Simulation summary

* thermal ALD Rh on Rh(211), pulse sequence [RhCl(PF3)2]2 → SiH4, doses: 10 Pa for 2 s then 100 Pa for 10 s, with 5 s purges: a mean-field microkinetic model on r2SCAN+rVV10//rev-vdW-DF2 (worse than guessing on published processes) (remark: this model missed its lab check; every site acts as a step edge in the model; some by-products' volatility is assumed; saturation is unsure, as dense layers rebuild the surface; the slab's lower magnetic state isn't used; unlimited, CVD-like growth from an endless supply of gas, with solid Rh2Si favoured) net Rh growth per cycle at 300 °C 52 atoms/nm²